Relaxed structures from a DFT study of the reaction N-H* + SiH2(NEt2)2 → N-SiH2(NEt2)* + HNEt2 (first ligand exchange) on Si(100)-(2×1), with one NH2 and one H on each dimer, and every NH2 on the same side of the row

They can include metastable forms, forms that only their symmetry keeps from distorting, and reference structures, such as a clean host or a free molecule. Many lattices were held, and may come from another functional. Learned potentials proposed many of the starting structures, and made any amorphous part.

A slab (8 C, 50 H, 6 N and 57 Si atoms), relaxed in r2SCAN+rVV10 with the first 32 atoms held:
121
Lattice="10.8715 0 0 0 10.8715 0 0 0 30" pbc="T T F"
H 0.806 0.806 6.005
H 6.239 0.804 6
H 1.912 1.912 6.005
H 7.35 1.914 6
H 3.524 3.524 6.005
H 8.957 3.522 6
H 4.63 4.63 6.005
H 10.068 4.632 6
H 0.804 6.239 6
H 6.242 6.242 6.005
H 7.348 7.348 6.005
H 1.914 7.35 6
H 3.522 8.957 6
H 8.959 8.959 6.005
H 4.632 10.068 6
H 10.066 10.066 6.005
Si 0 0 6.928
Si 5.436 0 6.928
Si 2.718 2.718 6.928
Si 8.154 2.718 6.928
Si 0 5.436 6.928
Si 5.436 5.436 6.928
Si 2.718 8.154 6.928
Si 8.154 8.154 6.928
Si 4.077 1.359 8.287
Si 9.513 1.359 8.287
Si 1.359 4.077 8.287
Si 6.795 4.077 8.287
Si 4.077 6.795 8.287
Si 9.513 6.795 8.287
Si 1.359 9.513 8.287
Si 6.795 9.513 8.287
Si 8.133 0.023 9.643
Si 5.466 2.694 9.641
Si 10.848 2.74 9.643
Si 8.176 5.406 9.64
Si 2.695 5.46 9.642
Si 0.023 8.137 9.644
Si 5.412 8.176 9.641
Si 2.734 10.848 9.642
Si 1.351 1.355 10.921
Si 4.084 4.079 10.91
Si 6.792 6.787 10.909
Si 9.517 9.521 10.924
Si 6.804 1.362 11.085
Si 9.509 4.071 11.083
Si 1.359 6.798 11.079
Si 4.071 9.512 11.077
Si 2.735 2.707 12.213
Si 5.435 5.436 12.238
Si 8.165 8.132 12.214
Si 10.86 0.015 12.264
Si 8.166 2.709 12.502
Si 0.005 5.428 12.468
Si 2.72 8.151 12.483
Si 5.441 10.864 12.464
Si 4.018 1.429 13.712
Si 1.456 4 13.682
Si 6.719 4.148 13.725
Si 4.162 6.73 13.735
Si 9.448 6.861 13.718
Si 6.885 9.428 13.679
Si 1.281 9.584 13.726
Si 9.6 1.301 13.797
Si 2.228 0.503 14.927
Si 4.919 3.23 14.935
Si 7.647 5.943 14.933
Si 10.353 8.662 14.936
Si 0.566 2.254 14.993
Si 3.213 4.949 14.954
Si 5.964 7.676 14.956
Si 8.621 10.369 14.969
H 2.641 0.105 16.31
H 5.3 2.849 16.333
H 8.02 5.566 16.335
H 10.758 8.248 16.314
N 0.413 2.853 16.616
N 2.821 5.423 16.587
N 5.685 8.21 16.602
N 8.109 10.771 16.575
H 2.429 6.352 16.69
H 5.08 9.02 16.698
H 7.841 0.853 16.78
H 10.587 3.563 16.804
H 7.489 10.114 17.037
H 2.223 4.759 17.073
H 5.366 7.494 17.247
H 0.523 2.241 17.421
H 10.867 10.681 17.472
H 3.004 2.126 17.944
H 8.943 7.691 17.96
H 2.195 10.68 18.491
H 9.983 6.418 18.63
H 0.358 8.522 18.642
H 4.257 1.133 18.71
Si 10.404 0.237 18.812
H 9.306 1.231 18.894
C 3.288 1.617 18.87
C 9.449 7.345 18.866
C 2.238 0.585 19.264
N 0.892 1.132 19.414
H 10.653 3.699 19.432
C 10.427 8.397 19.379
H 1.544 3.829 19.506
H 7.191 8.909 19.493
H 7.223 10.674 19.498
H 3.421 2.373 19.648
H 8.687 7.105 19.613
N 9.84 9.707 19.621
C 0.655 3.541 20.072
C 7.385 9.785 20.115
H 2.555 0.081 20.193
H 0.036 8.022 20.298
C 0.727 2.084 20.517
C 8.813 9.778 20.657
H 0.562 4.206 20.936
H 6.657 9.803 20.933
H 10.686 1.846 21.08
H 1.556 1.951 21.226
H 8.95 8.931 21.344
H 8.962 10.68 21.264

A slab (8 C, 50 H, 6 N and 57 Si atoms), relaxed in r2SCAN+rVV10 with the first 32 atoms held:
121
Lattice="10.8715 0 0 0 10.8715 0 0 0 30" pbc="T T F"
H 0.806 0.806 6.005
H 6.239 0.804 6
H 1.912 1.912 6.005
H 7.35 1.914 6
H 3.524 3.524 6.005
H 8.957 3.522 6
H 4.63 4.63 6.005
H 10.068 4.632 6
H 0.804 6.239 6
H 6.242 6.242 6.005
H 7.348 7.348 6.005
H 1.914 7.35 6
H 3.522 8.957 6
H 8.959 8.959 6.005
H 4.632 10.068 6
H 10.066 10.066 6.005
Si 0 0 6.928
Si 5.436 0 6.928
Si 2.718 2.718 6.928
Si 8.154 2.718 6.928
Si 0 5.436 6.928
Si 5.436 5.436 6.928
Si 2.718 8.154 6.928
Si 8.154 8.154 6.928
Si 4.077 1.359 8.287
Si 9.513 1.359 8.287
Si 1.359 4.077 8.287
Si 6.795 4.077 8.287
Si 4.077 6.795 8.287
Si 9.513 6.795 8.287
Si 1.359 9.513 8.287
Si 6.795 9.513 8.287
Si 8.129 0.023 9.64
Si 5.445 2.701 9.646
Si 10.848 2.745 9.642
Si 8.176 5.42 9.644
Si 2.694 5.458 9.647
Si 0.026 8.115 9.637
Si 5.412 8.177 9.644
Si 2.75 10.851 9.638
Si 1.376 1.369 10.903
Si 4.061 4.075 10.937
Si 6.791 6.799 10.925
Si 9.51 9.493 10.896
Si 6.786 1.362 11.072
Si 9.518 4.09 11.08
Si 1.355 6.784 11.092
Si 4.077 9.511 11.084
Si 5.442 5.427 12.24
Si 8.15 8.163 12.245
Si 0.036 10.834 12.169
Si 2.69 2.729 12.269
Si 5.436 0.004 12.482
Si 8.154 2.72 12.451
Si 0.007 5.423 12.512
Si 2.724 8.141 12.48
Si 9.639 1.278 13.591
Si 3.992 1.428 13.724
Si 6.735 4.146 13.732
Si 4.168 6.724 13.725
Si 9.435 6.878 13.729
Si 6.878 9.463 13.749
Si 1.294 9.584 13.713
Si 1.407 3.985 13.813
Si 2.196 0.508 14.94
Si 4.93 3.218 14.933
Si 7.644 5.951 14.949
Si 10.367 8.678 14.934
Si 8.711 10.443 14.896
Si 0.425 2.163 15.013
Si 3.244 4.949 14.979
Si 5.947 7.676 14.979
H 2.646 0.099 16.31
H 5.307 2.836 16.336
H 8.023 5.575 16.349
H 10.769 8.254 16.306
H 7.809 1.154 16.393
N 8.416 0.34 16.493
N 10.647 2.372 16.589
N 3.011 5.467 16.637
N 5.616 8.173 16.618
H 10.149 3.249 16.72
H 5.096 9.037 16.723
H 2.42 6.281 16.763
H 0.106 0.031 17.021
H 5.199 7.464 17.213
H 7.98 10.593 17.175
H 2.713 4.75 17.288
Si 10.127 1.02 17.791
H 8.495 8.337 17.779
H 1.41 2.127 18.182
H 10.846 9.176 18.219
H 9.192 2.014 18.446
H 3.656 1.2 18.512
H 1.684 10.552 18.49
H 9.499 7.19 18.676
C 9.022 8.176 18.726
H 6.925 0.789 18.926
N 0.929 1.58 18.898
H 10.256 3.895 19.041
C 10.071 9.259 18.987
N 9.594 10.627 18.982
H 1.097 4.345 19.091
H 6.896 9.906 19.19
C 1.785 0.431 19.277
C 3.248 0.804 19.449
H 8.272 8.138 19.521
C 7.159 10.867 19.643
C 0.285 3.874 19.654
H 3.837 10.794 19.714
C 8.642 0.057 20.038
H 10.564 9.022 19.951
C 0.648 2.458 20.058
H 1.362 0.003 20.19
H 3.407 1.551 20.231
H 8.82 1.067 20.427
H 6.518 0.146 20.519
H 0.107 4.476 20.548
H 10.704 1.989 20.615
H 1.524 2.478 20.717
H 8.815 10.242 20.881

A slab (8 C, 50 H, 6 N and 57 Si atoms), relaxed in r2SCAN+rVV10 with the first 32 atoms held:
121
Lattice="10.8715 0 0 0 10.8715 0 0 0 30" pbc="T T F"
H 0.806 0.806 6.005
H 6.239 0.804 6
H 1.912 1.912 6.005
H 7.35 1.914 6
H 3.524 3.524 6.005
H 8.957 3.522 6
H 4.63 4.63 6.005
H 10.068 4.632 6
H 0.804 6.239 6
H 6.242 6.242 6.005
H 7.348 7.348 6.005
H 1.914 7.35 6
H 3.522 8.957 6
H 8.959 8.959 6.005
H 4.632 10.068 6
H 10.066 10.066 6.005
Si 0 0 6.928
Si 5.436 0 6.928
Si 2.718 2.718 6.928
Si 8.154 2.718 6.928
Si 0 5.436 6.928
Si 5.436 5.436 6.928
Si 2.718 8.154 6.928
Si 8.154 8.154 6.928
Si 4.077 1.359 8.287
Si 9.513 1.359 8.287
Si 1.359 4.077 8.287
Si 6.795 4.077 8.287
Si 4.077 6.795 8.287
Si 9.513 6.795 8.287
Si 1.359 9.513 8.287
Si 6.795 9.513 8.287
Si 8.131 0.023 9.642
Si 5.455 2.696 9.643
Si 10.849 2.741 9.642
Si 8.179 5.413 9.642
Si 2.694 5.459 9.642
Si 0.023 8.129 9.642
Si 5.413 8.178 9.64
Si 2.739 10.853 9.644
Si 1.358 1.364 10.923
Si 4.071 4.075 10.919
Si 6.798 6.798 10.912
Si 9.513 9.511 10.915
Si 6.794 1.36 11.078
Si 9.518 4.077 11.08
Si 1.357 6.792 11.082
Si 4.075 9.513 11.077
Si 2.709 2.726 12.247
Si 5.445 5.432 12.221
Si 8.161 8.148 12.234
Si 0.006 10.862 12.232
Si 8.16 2.714 12.473
Si 0.012 5.423 12.488
Si 2.723 8.148 12.474
Si 5.437 10.869 12.476
Si 9.587 1.276 13.714
Si 4.003 1.431 13.716
Si 6.728 4.147 13.711
Si 4.17 6.723 13.707
Si 9.448 6.862 13.72
Si 6.877 9.441 13.717
Si 1.29 9.575 13.722
Si 1.437 4.003 13.764
Si 2.212 0.505 14.929
Si 4.938 3.22 14.922
Si 7.646 5.941 14.927
Si 10.355 8.666 14.927
Si 0.484 2.191 14.972
Si 3.253 4.958 14.968
Si 5.953 7.663 14.954
Si 8.638 10.389 14.965
H 2.592 0.13 16.323
H 5.353 2.811 16.295
H 8.019 5.565 16.329
H 10.73 8.277 16.325
N 8.114 0.047 16.533
N 10.806 2.429 16.617
N 3 5.533 16.601
N 5.639 8.177 16.594
H 10.009 3.046 16.736
H 2.428 6.367 16.686
H 5.143 9.058 16.676
H 8.789 0.576 17.075
H 7.652 10.228 17.114
H 5.177 7.491 17.183
H 0.636 2.664 17.311
H 2.695 4.85 17.284
H 3.114 2.789 17.643
H 4.634 0.382 17.851
H 0.521 0.03 18.145
H 5.019 4.159 18.098
H 1.506 9.44 18.075
H 6.661 2.274 18.187
H 3.711 9.792 18.157
H 7.47 3.847 18.273
C 4.134 10.681 18.646
C 6.793 3.169 18.803
C 0.986 10.121 18.755
Si 3.096 2.311 19.059
C 5.454 3.856 19.055
N 3.042 0.61 19.19
H 5.917 9.601 19.241
H 0.196 9.551 19.253
H 5.617 4.787 19.617
H 1.818 2.747 19.7
H 7.282 2.874 19.737
C 5.166 10.261 19.686
N 4.49 3.015 19.755
C 1.938 10.732 19.778
H 5.672 0.269 20.094
H 1.378 0.535 20.434
H 2.343 9.94 20.426
H 4.695 9.723 20.514
C 4.724 2.83 21.184
H 5.777 2.57 21.36
H 4.146 1.958 21.515
H 4.928 4.924 21.745
H 3.285 4.285 21.892
C 4.344 4.044 22.024
H 4.522 3.851 23.086

A slab (8 C, 50 H, 6 N and 57 Si atoms), relaxed in r2SCAN+rVV10 with the first 32 atoms held:
121
Lattice="10.8715 0 0 0 10.8715 0 0 0 30" pbc="T T F"
H 0.806 0.806 6.005
H 6.239 0.804 6
H 1.912 1.912 6.005
H 7.35 1.914 6
H 3.524 3.524 6.005
H 8.957 3.522 6
H 4.63 4.63 6.005
H 10.068 4.632 6
H 0.804 6.239 6
H 6.242 6.242 6.005
H 7.348 7.348 6.005
H 1.914 7.35 6
H 3.522 8.957 6
H 8.959 8.959 6.005
H 4.632 10.068 6
H 10.066 10.066 6.005
Si 0 0 6.928
Si 5.436 0 6.928
Si 2.718 2.718 6.928
Si 8.154 2.718 6.928
Si 0 5.436 6.928
Si 5.436 5.436 6.928
Si 2.718 8.154 6.928
Si 8.154 8.154 6.928
Si 4.077 1.359 8.287
Si 9.513 1.359 8.287
Si 1.359 4.077 8.287
Si 6.795 4.077 8.287
Si 4.077 6.795 8.287
Si 9.513 6.795 8.287
Si 1.359 9.513 8.287
Si 6.795 9.513 8.287
Si 8.131 0.022 9.642
Si 5.456 2.695 9.642
Si 10.849 2.741 9.642
Si 8.178 5.414 9.642
Si 2.694 5.46 9.643
Si 0.022 8.13 9.642
Si 5.412 8.178 9.641
Si 2.741 10.85 9.643
Si 1.359 1.361 10.918
Si 4.073 4.076 10.918
Si 6.797 6.8 10.915
Si 9.511 9.51 10.917
Si 6.793 1.358 11.078
Si 9.516 4.078 11.08
Si 1.359 6.795 11.082
Si 4.075 9.511 11.081
Si 2.716 2.719 12.24
Si 5.442 5.435 12.225
Si 8.156 8.153 12.239
Si 0.006 10.863 12.229
Si 8.161 2.711 12.47
Si 0.009 5.429 12.484
Si 2.722 8.147 12.482
Si 5.44 10.864 12.478
Si 9.606 1.291 13.711
Si 4.002 1.424 13.716
Si 1.45 4.012 13.744
Si 6.73 4.147 13.705
Si 4.172 6.725 13.72
Si 9.444 6.865 13.723
Si 6.884 9.45 13.732
Si 1.29 9.584 13.726
Si 2.204 0.513 14.937
Si 4.94 3.216 14.913
Si 7.645 5.937 14.929
Si 10.361 8.663 14.936
Si 0.502 2.235 14.971
Si 3.254 4.953 14.974
Si 5.958 7.666 14.964
Si 8.677 10.398 14.966
H 2.587 0.132 16.329
H 5.368 2.804 16.282
H 8.019 5.556 16.33
H 10.733 8.278 16.335
N 8.387 0.052 16.606
N 0.123 2.714 16.601
N 2.969 5.484 16.613
N 5.648 8.156 16.61
H 7.884 0.926 16.711
H 10.633 3.65 16.735
H 2.438 6.342 16.715
H 5.172 9.045 16.72
H 10.451 2.059 17.152
H 5.191 7.465 17.197
H 7.99 10.236 17.238
H 2.605 4.785 17.251
H 3.175 2.732 17.635
H 4.614 0.34 17.91
H 5.054 4.102 18.118
H 1.493 9.394 18.14
H 6.526 2.077 18.22
H 7.473 3.58 18.23
H 3.673 9.76 18.198
H 0.499 10.85 18.156
C 4.095 10.644 18.698
C 6.758 2.976 18.8
C 0.961 10.091 18.794
Si 3.079 2.294 19.054
C 5.478 3.763 19.069
N 3.009 0.591 19.221
H 0.164 9.532 19.294
H 5.87 9.56 19.315
H 5.719 4.676 19.632
H 7.246 2.661 19.727
H 1.808 2.757 19.678
N 4.468 2.992 19.78
C 5.105 10.21 19.754
C 1.896 10.734 19.814
H 5.596 0.212 20.19
H 1.325 0.559 20.437
H 2.285 9.961 20.494
H 4.618 9.655 20.561
C 4.678 2.843 21.214
H 5.726 2.58 21.417
H 4.086 1.985 21.56
H 4.877 4.953 21.706
H 3.235 4.317 21.867
C 4.292 4.082 22.015
H 4.466 3.927 23.084

A slab (8 C, 50 H, 6 N and 57 Si atoms), relaxed in r2SCAN+rVV10 with the first 32 atoms held:
121
Lattice="10.8715 0 0 0 10.8715 0 0 0 30" pbc="T T F"
H 0.806 0.806 6.005
H 6.239 0.804 6
H 1.912 1.912 6.005
H 7.35 1.914 6
H 3.524 3.524 6.005
H 8.957 3.522 6
H 4.63 4.63 6.005
H 10.068 4.632 6
H 0.804 6.239 6
H 6.242 6.242 6.005
H 7.348 7.348 6.005
H 1.914 7.35 6
H 3.522 8.957 6
H 8.959 8.959 6.005
H 4.632 10.068 6
H 10.066 10.066 6.005
Si 0 0 6.928
Si 5.436 0 6.928
Si 2.718 2.718 6.928
Si 8.154 2.718 6.928
Si 0 5.436 6.928
Si 5.436 5.436 6.928
Si 2.718 8.154 6.928
Si 8.154 8.154 6.928
Si 4.077 1.359 8.287
Si 9.513 1.359 8.287
Si 1.359 4.077 8.287
Si 6.795 4.077 8.287
Si 4.077 6.795 8.287
Si 9.513 6.795 8.287
Si 1.359 9.513 8.287
Si 6.795 9.513 8.287
Si 8.13 0.023 9.641
Si 5.455 2.696 9.642
Si 10.85 2.74 9.642
Si 8.179 5.413 9.641
Si 2.695 5.458 9.642
Si 0.024 8.128 9.641
Si 5.413 8.178 9.64
Si 2.74 10.851 9.642
Si 1.361 1.362 10.921
Si 4.073 4.076 10.92
Si 6.796 6.797 10.911
Si 9.511 9.509 10.912
Si 6.792 1.359 11.078
Si 9.517 4.077 11.078
Si 1.36 6.792 11.081
Si 4.076 9.514 11.078
Si 2.715 2.721 12.246
Si 5.443 5.435 12.225
Si 8.159 8.147 12.23
Si 0.005 10.859 12.227
Si 8.158 2.715 12.471
Si 0.012 5.423 12.482
Si 2.726 8.147 12.474
Si 5.436 10.87 12.479
Si 9.585 1.274 13.706
Si 4.007 1.434 13.726
Si 6.726 4.15 13.712
Si 4.169 6.725 13.715
Si 9.448 6.861 13.711
Si 6.876 9.438 13.718
Si 1.29 9.574 13.717
Si 1.437 4 13.752
Si 2.207 0.503 14.927
Si 4.94 3.229 14.933
Si 7.652 5.941 14.926
Si 10.355 8.663 14.919
Si 0.481 2.191 14.962
Si 3.242 4.956 14.965
Si 5.957 7.661 14.964
Si 8.639 10.387 14.959
H 2.573 0.122 16.322
H 5.363 2.845 16.311
H 8.04 5.562 16.322
H 10.726 8.263 16.314
N 8.117 0.044 16.528
N 10.793 2.44 16.603
N 2.953 5.518 16.595
N 5.652 8.172 16.609
H 10.006 3.071 16.709
H 2.339 6.32 16.687
H 5.115 9.029 16.696
H 8.799 0.564 17.07
H 7.654 10.222 17.106
H 5.231 7.468 17.208
H 0.619 2.671 17.301
H 2.703 4.824 17.289
H 3.223 2.653 17.61
H 4.462 0.249 17.89
H 5.058 4.9 18.029
H 1.306 9.375 18.023
H 0.347 10.855 17.975
H 3.514 9.682 18.217
H 6.777 4.768 18.431
H 5.704 2.549 18.507
C 0.76 10.091 18.641
C 3.917 10.591 18.686
C 5.763 4.664 18.832
Si 2.953 2.257 19.022
N 2.808 0.557 19.129
H 10.802 9.554 19.114
C 5.534 3.245 19.339
H 5.674 9.55 19.421
H 1.636 2.776 19.484
H 5.627 5.402 19.626
C 1.662 10.727 19.693
C 4.89 10.215 19.799
N 4.205 3.014 19.912
H 6.286 2.99 20.1
H 5.363 0.24 20.209
H 1.08 0.57 20.285
H 2.01 9.958 20.399
H 4.374 9.702 20.615
C 4.135 3.002 21.368
H 3.756 5.117 21.624
H 3.128 2.678 21.658
H 4.827 2.246 21.777
H 5.458 4.669 21.811
C 4.431 4.351 22.011
H 4.309 4.292 23.097

A slab (8 C, 50 H, 6 N and 57 Si atoms), relaxed in r2SCAN+rVV10 with the first 32 atoms held:
121
Lattice="10.8715 0 0 0 10.8715 0 0 0 30" pbc="T T F"
H 0.806 0.806 6.006
H 6.239 0.804 6
H 1.912 1.912 6.006
H 7.35 1.914 6
H 3.524 3.524 6.006
H 8.957 3.522 6
H 4.63 4.63 6.006
H 10.068 4.632 6
H 0.804 6.239 6
H 6.242 6.242 6.006
H 7.348 7.348 6.006
H 1.914 7.35 6
H 3.522 8.957 6
H 8.959 8.959 6.006
H 4.632 10.068 6
H 10.066 10.066 6.006
Si 0 0 6.928
Si 5.436 0 6.928
Si 2.718 2.718 6.928
Si 8.154 2.718 6.928
Si 0 5.436 6.928
Si 5.436 5.436 6.928
Si 2.718 8.154 6.928
Si 8.154 8.154 6.928
Si 4.077 1.359 8.287
Si 9.513 1.359 8.287
Si 1.359 4.077 8.287
Si 6.795 4.077 8.287
Si 4.077 6.795 8.287
Si 9.513 6.795 8.287
Si 1.359 9.513 8.287
Si 6.795 9.513 8.287
Si 8.131 0.023 9.64
Si 5.453 2.698 9.643
Si 10.851 2.742 9.644
Si 8.179 5.414 9.642
Si 2.694 5.459 9.643
Si 0.024 8.127 9.64
Si 5.413 8.178 9.642
Si 2.741 10.851 9.643
Si 1.364 1.364 10.921
Si 4.071 4.078 10.924
Si 6.798 6.797 10.914
Si 9.511 9.506 10.91
Si 6.793 1.361 11.074
Si 9.52 4.084 11.082
Si 1.358 6.792 11.083
Si 4.073 9.51 11.08
Si 5.441 5.437 12.228
Si 8.161 8.147 12.235
Si 0.01 10.855 12.218
Si 2.716 2.723 12.253
Si 8.159 2.718 12.465
Si 0.012 5.432 12.495
Si 2.722 8.142 12.481
Si 5.441 10.865 12.471
Si 9.596 1.279 13.685
Si 4.012 1.422 13.72
Si 6.737 4.157 13.709
Si 4.17 6.726 13.725
Si 9.444 6.868 13.732
Si 6.879 9.441 13.715
Si 1.29 9.581 13.719
Si 1.444 4.011 13.764
Si 2.2 0.518 14.915
Si 4.952 3.219 14.915
Si 7.648 5.942 14.943
Si 10.359 8.674 14.94
Si 8.661 10.396 14.945
Si 0.461 2.226 14.955
Si 3.265 4.944 14.98
Si 5.959 7.668 14.966
H 2.592 0.12 16.304
H 5.372 2.855 16.305
H 8.017 5.56 16.34
H 10.735 8.308 16.344
N 10.686 2.669 16.5
N 8.311 0.07 16.573
H 7.782 0.935 16.625
N 3.043 5.435 16.64
N 5.655 8.175 16.608
H 5.15 9.048 16.715
H 2.433 6.228 16.805
H 10.132 1.961 16.97
H 0.412 3.133 17.172
H 5.233 7.477 17.211
H 7.857 10.255 17.168
H 2.836 4.713 17.321
H 5.412 0.505 17.401
H 3.8 2.22 17.921
H 1.279 0.358 18.098
H 4.026 10.567 18.16
C 4.85 0.396 18.334
H 10.454 0.045 18.373
H 1.878 3.247 18.588
C 4.307 1.751 18.771
H 0.903 8.879 18.826
C 0.549 0.142 18.887
H 8.726 1.303 18.983
H 5.15 2.416 19.022
H 5.521 10.827 19.078
H 9.212 2.95 19.412
C 0.918 9.695 19.556
N 0.517 1.274 19.812
C 8.986 1.96 19.818
Si 1.802 2.399 19.821
N 3.346 1.669 19.861
H 1.918 9.753 19.993
H 0.214 9.439 20.353
H 8.105 2.049 20.462
C 10.176 1.415 20.604
H 3.984 10.776 20.83
H 9.912 0.442 21.043
H 1.519 3.269 20.994
C 3.766 0.958 21.062
H 5.857 1.547 21.117
H 10.391 2.083 21.444
H 2.915 0.937 21.753
C 4.97 1.583 21.754
H 4.774 2.63 22
H 5.202 1.046 22.678

A slab (4 C, 39 H, 5 N and 57 Si atoms), relaxed in r2SCAN+rVV10 with the first 32 atoms held:
105
Lattice="10.8715 0 0 0 10.8715 0 0 0 30" pbc="T T F"
H 0.806 0.806 6.005
H 6.239 0.804 6
H 1.912 1.912 6.005
H 7.35 1.914 6
H 3.524 3.524 6.005
H 8.957 3.522 6
H 4.63 4.63 6.005
H 10.068 4.632 6
H 0.804 6.239 6
H 6.242 6.242 6.005
H 7.348 7.348 6.005
H 1.914 7.35 6
H 3.522 8.957 6
H 8.959 8.959 6.005
H 4.632 10.068 6
H 10.066 10.066 6.005
Si 0 0 6.928
Si 5.436 0 6.928
Si 2.718 2.718 6.928
Si 8.154 2.718 6.928
Si 0 5.436 6.928
Si 5.436 5.436 6.928
Si 2.718 8.154 6.928
Si 8.154 8.154 6.928
Si 4.077 1.359 8.287
Si 9.513 1.359 8.287
Si 1.359 4.077 8.287
Si 6.795 4.077 8.287
Si 4.077 6.795 8.287
Si 9.513 6.795 8.287
Si 1.359 9.513 8.287
Si 6.795 9.513 8.287
Si 8.131 0.023 9.643
Si 5.461 2.696 9.64
Si 10.849 2.739 9.643
Si 8.178 5.408 9.641
Si 2.693 5.46 9.641
Si 0.021 8.137 9.643
Si 5.413 8.176 9.641
Si 2.737 10.849 9.643
Si 1.353 1.356 10.923
Si 4.076 4.076 10.91
Si 6.796 6.79 10.912
Si 9.516 9.521 10.924
Si 6.799 1.363 11.08
Si 9.512 4.07 11.082
Si 1.358 6.799 11.077
Si 4.075 9.512 11.077
Si 2.728 2.709 12.226
Si 5.435 5.431 12.227
Si 8.163 8.143 12.223
Si 10.862 0.011 12.259
Si 8.165 2.706 12.491
Si 0.007 5.43 12.471
Si 2.72 8.151 12.479
Si 5.441 10.868 12.469
Si 4.009 1.423 13.72
Si 1.438 3.992 13.704
Si 6.725 4.147 13.708
Si 4.141 6.706 13.721
Si 9.442 6.854 13.719
Si 6.861 9.419 13.697
Si 1.29 9.587 13.725
Si 9.572 1.278 13.78
Si 2.204 0.518 14.937
Si 4.94 3.22 14.924
Si 7.628 5.95 14.912
Si 5.917 7.647 14.948
Si 10.371 8.648 14.928
Si 0.496 2.242 14.977
Si 3.215 4.905 14.954
Si 8.629 10.314 14.971
H 2.586 0.142 16.336
H 5.311 2.846 16.327
H 8.46 2.844 16.261
H 7.968 5.56 16.308
H 10.746 8.278 16.332
N 0.103 2.747 16.599
N 2.733 5.176 16.61
N 5.447 7.988 16.593
N 8.092 10.498 16.622
H 1.899 5.736 16.748
H 4.53 8.4 16.719
H 7.323 0.272 16.766
H 10.482 5.472 16.965
H 0.913 3.048 17.137
H 6.125 8.522 17.128
H 3.459 5.52 17.231
H 8.803 10.699 17.316
Si 9.454 2.919 17.377
H 9.353 6.39 17.933
C 10.09 5.575 17.985
H 9.1 1.831 18.335
H 6.647 4.302 18.346
N 9.441 4.324 18.359
H 7.184 5.954 18.649
H 0.792 6.918 18.631
H 1.125 5.199 18.947
C 0.345 5.965 18.936
C 7.123 4.954 19.085
C 8.499 4.416 19.471
H 8.389 3.418 19.91
H 6.473 5.009 19.964
H 10.851 6.09 19.958
H 8.936 5.046 20.256

A slab (4 C, 39 H, 5 N and 57 Si atoms), relaxed in r2SCAN+rVV10 with the first 32 atoms held:
105
Lattice="10.8715 0 0 0 10.8715 0 0 0 30" pbc="T T F"
H 0.806 0.806 6.005
H 6.239 0.804 6
H 1.912 1.912 6.005
H 7.35 1.914 6
H 3.524 3.524 6.005
H 8.957 3.522 6
H 4.63 4.63 6.005
H 10.068 4.632 6
H 0.804 6.239 6
H 6.242 6.242 6.005
H 7.348 7.348 6.005
H 1.914 7.35 6
H 3.522 8.957 6
H 8.959 8.959 6.005
H 4.632 10.068 6
H 10.066 10.066 6.005
Si 0 0 6.928
Si 5.436 0 6.928
Si 2.718 2.718 6.928
Si 8.154 2.718 6.928
Si 0 5.436 6.928
Si 5.436 5.436 6.928
Si 2.718 8.154 6.928
Si 8.154 8.154 6.928
Si 4.077 1.359 8.287
Si 9.513 1.359 8.287
Si 1.359 4.077 8.287
Si 6.795 4.077 8.287
Si 4.077 6.795 8.287
Si 9.513 6.795 8.287
Si 1.359 9.513 8.287
Si 6.795 9.513 8.287
Si 8.131 0.023 9.642
Si 5.458 2.695 9.641
Si 10.85 2.741 9.644
Si 8.182 5.409 9.64
Si 2.692 5.459 9.642
Si 0.019 8.133 9.642
Si 5.414 8.176 9.64
Si 2.736 10.855 9.643
Si 1.355 1.364 10.928
Si 4.069 4.072 10.914
Si 6.802 6.793 10.907
Si 9.513 9.516 10.921
Si 6.801 1.365 11.079
Si 9.516 4.074 11.084
Si 1.35 6.791 11.079
Si 4.075 9.515 11.071
Si 10.866 0.005 12.247
Si 5.449 5.422 12.209
Si 8.159 8.145 12.232
Si 2.716 2.721 12.25
Si 8.169 2.71 12.488
Si 0.003 5.426 12.492
Si 2.715 8.151 12.462
Si 5.443 10.869 12.463
Si 4.02 1.426 13.716
Si 6.726 4.145 13.71
Si 4.153 6.71 13.672
Si 9.437 6.86 13.731
Si 6.859 9.429 13.705
Si 1.287 9.577 13.715
Si 9.58 1.275 13.759
Si 1.429 3.998 13.757
Si 2.225 0.496 14.919
Si 4.929 3.232 14.918
Si 3.227 4.963 14.943
Si 7.614 5.958 14.918
Si 5.9 7.647 14.932
Si 10.37 8.657 14.934
Si 0.507 2.192 14.99
Si 8.634 10.328 14.965
H 8.593 3.082 16.168
H 2.593 0.123 16.326
H 5.307 2.861 16.322
H 7.935 5.592 16.325
H 10.749 8.309 16.338
N 2.808 5.579 16.509
N 5.358 7.946 16.57
H 4.5 8.482 16.646
N 8.112 10.543 16.618
N 0.121 2.528 16.666
H 7.322 0.29 16.759
H 10.855 5.334 16.898
H 3.539 6.092 16.992
H 2.307 4.985 17.155
H 6.052 8.363 17.181
H 0.886 2.378 17.314
H 8.827 10.783 17.295
Si 9.49 3.005 17.36
H 9.62 6.389 17.545
C 10.335 5.603 17.826
H 8.923 2.004 18.307
N 9.642 4.416 18.321
H 1.037 6.981 18.336
H 6.909 5.025 18.514
C 0.468 6.18 18.815
H 7.833 6.478 18.901
H 1.169 5.412 19.158
C 7.567 5.48 19.26
C 8.803 4.617 19.499
H 10.848 6.599 19.697
H 8.49 3.631 19.858
H 7.004 5.602 20.19
H 9.408 5.056 20.303
